Computed values

Compound & System & Method & Remark & Result \\
\hline
alpha-quartz silicon(IV) oxide & C$_{\mathrm{i}}$ center, charge 0, atom: C with 1 O at 1.24 Å and 2 Si at 1.87 Å, part of the defect & PBEsol ΔSCF on r2SCAN geometries & such values missed their lab check & C 1s BE shift referenced to the carbon-on-silicon defect with charge 0 -5.82 eV \\
amorphous multicomponent oxide with In, Ga and Zn cations in a mole ratio of 10:1:1 & In atom (bonded to 5 O; 3.94 Å from the defect) at an O vacancy holding one H (charge -1; as H on metal; the missing O was bonded to 3 In; nearest metals Ga at 1.6 Å, In at 2.1 Å, In at 2.1 Å, In at 2.2 Å and In at 3.9 Å) & LAK on r2SCAN geometries & such values missed their lab check, which had only other elements; a learned potential made the glass; it may ionize in a larger cell; metals trap two of the electrons, and in HSE06 such forms are almost never as stable as charge +1 & C_Q(¹¹⁵In) -152 MHz \\
gas-phase ion-pair dissociation e⁻ + SnBr$_3$ → SnBr$_2$⁺ + Br⁻ + e⁻ & - & r2SCAN-D4//ωB97X-D3(BJ) & not checked against measurements & 0 K thermochemical threshold energy 7.67 eV \\
surface decomposition of SiHCl$_2$* to SiHCl* + Cl* on the Si termination of tetragonal-phase MoSi$_2$(112) & - & harmonic transition-state theory on r2SCAN+rVV10//rev-vdW-DF2 & the same calculation in rev-vdW-DF2 missed its lab check on barriers; no saddle, as the path falls straight to the products & log₁₀ of the forward rate constant k$_f$ (s⁻¹) at 200 °C 10.3; log₁₀ of the forward rate constant k$_f$ (s⁻¹) at 300 °C 10.7; log₁₀ of the forward rate constant k$_f$ (s⁻¹) at 400 °C 11.0; log10 of the reverse rate coefficient in s⁻¹ per surface site at 300 °C, for unit coverages of the reacting species 6.8 \\